Calculated properties

| compound | symmetry | theory | result |
|---|---|---|---|
| tetragonal CuGe₂SrZn | I-4m2 | optB88-vdW | volume 19.7 Å³/atom |
| triclinic CsSSnTe₂ | P1 | DFT-PBEsol | average Te nearest-neighbor distance 2.719 Å |
| orthorhombic Al₂GaSb₃ | Immm | DFT (LDA) | lowest zone-center optical phonon frequency (negative if imaginary) 33.13 cm^-1 |
| tetragonal AsBe₂PSr | I4mm | DFT (LDA) | volume 16.7 Å³/atom |